{"compound": "Co8Ti", "space_group": "I4/mmm", "method": "PET-OMat-S (machine-learned potential)", "lowest optical phonon at the zone centre (negative if imaginary) [cm⁻¹]": 147.2}
{"compound": "LaZnSi", "space_group": "P-6m2", "method": "r²SCAN", "formation energy [eV/atom]": -0.72}
{"compound": "Cu2V", "space_group": "Immm", "method": "WC", "density of states within about 0.4 eV of the Fermi level [states/eV per atom]": 0.855}
{"compound": "NdRhSi3", "space_group": "I4mm", "method": "v2-sregTM", "density of states within about 0.2 eV of the Fermi level [states/eV per atom]": 0.398, "spin polarisation near the Fermi level [%]": 20.78, "largest spin moment on one atom [μB]": 2.867}
{"compound": "AgZn2", "space_group": "P6_3/mmc", "method": "PET-OMat-S (machine-learned potential)", "volume [Å³/atom]": 15.7}
{"compound": "In2CrTeO8", "space_group": "Cmmm", "system": "(010) surface, 10.3 Å film", "method": "HSE06", "remark": "doubtful: this k-mesh is coarse for a metal", "electron affinity [eV]": 6.47}
{"compound": "Sb2Se4V", "space_group": "C2/m", "system": "neutral vanadium vacancy (site 2 of 2), 28-atom supercell, referenced to the pure elements", "method": "HSE06", "remark": "doubtful: it includes the strain energy of another functional's geometry", "formation energy [eV]": 3.29}
{"compound": "barium metal", "system": "slab model of the (0001) surface, approximately 14 Å thick", "method": "vdW-DF-cx", "density of states within about 0.2 eV of the Fermi level [states/eV per atom]": 1.416}
{"compound": "NbMoSn2S8", "space_group": "Pmm2", "system": "neutral Nb-on-Sn antisite (site 2 of 2), 24-atom cell, from the pure elements", "method": "LAK", "remark": "doubtful: it includes the strain energy of another functional's geometry", "formation energy [eV]": -3.24}
{"compound": "ordered Mg0.5Zn0.5O", "space_group": "Pmc2_1", "system": "neutral Mg vacancy (site 1 of 2), 32-atom supercell, referenced to the pure elements", "method": "MS0", "remark": "doubtful: it includes the strain energy of another functional's geometry", "formation energy [eV]": 8.12}
{"compound": "Si", "space_group": "C2/m", "system": "(010) surface, 7.7 Å film, hydrogen-capped", "method": "HISS", "ionization energy [eV]": 6.06}
{"compound": "Zr6CoSn2", "space_group": "P-62m", "method": "PBEsol+DMFT", "largest lasting moment of a d shell in the paramagnet [μB]": 0.124, "largest instantaneous moment of a d shell [μB]": 1.456}
{"compound": "(11-20)-oriented CdCl6CrTl surface", "space_group": "P312", "system": "thickness t = 13.0 Å", "method": "r²SCAN", "ionization energy [eV]": 7.17}
{"compound": "Bi2CaP2Pt7", "space_group": "I4/mmm", "system": "neutral antisite Ca on the Bi sublattice, supercell size: 24 atoms", "method": "r2SCAN+SOC", "density of states within about 0.4 eV of the Fermi level [states/eV per atom]": 0.346}
{"compound": "BaAu2GaSi", "space_group": "P4/nmm", "method": "vdW-DF-cx", "density of states within about 0.4 eV of the Fermi level [states/eV per atom]": 0.496}
{"compound": "C4TaTi3", "space_group": "Pm-3m", "system": "neutral C vacancy (next to 6 Ti), supercell size: 32 atoms", "method": "PBEsol", "density of states within about 0.4 eV of the Fermi level [states/eV per atom]": 0.280}
{"compound": "La2Ni2Au", "space_group": "Cmmm", "system": "(110) surface, 11.3 Å film", "method": "HSEsol", "work function [eV]": 2.64}
{"compound": "AsCrTe", "space_group": "Pca2_1", "method": "LDA", "remark": "doubtful: it includes the strain energy of another functional's geometry", "formation energy [eV/atom]": -0.04}
{"compound": "ordered BaTe0.75Se0.25", "space_group": "Im-3m", "method": "HSE06", "volume [Å³/atom]": 36.2}
{"compound": "NaGdSe2", "space_group": "R-3m", "system": "(11-20) surface, 4.1 Å film", "method": "r²SCAN", "surface energy [J/m2]": 0.63}
{"compound": "(101)-oriented CaCu4Ni2 surface", "space_group": "I4/mmm", "system": "thickness t = 3.8 Å", "method": "vdW-DF-cx", "remark": "doubtful", "density of states within about 0.2 eV of the Fermi level [states/eV per atom]": 0.828}
{"compound": "barium sulfate", "space_group": "Pnma", "method": "OFR2", "theoretical band gap [eV]": 6.20}
{"compound": "CN4Na4Si", "space_group": "C2/m", "method": "LDA", "hole mass (harmonic mean over directions) [m_e]": 2.135, "energy of mixing from Na2CN2 and Na2SiN2 in the C2/m structure [meV/atom]": 27.18}
{"compound": "h-ditungsten trinitride", "system": "F-for-N substitution (6-fold site), x_F = 4.17%", "method": "HSE06+D3(BJ)", "density of states within about 0.4 eV of the Fermi level [states/eV per atom]": 0.235}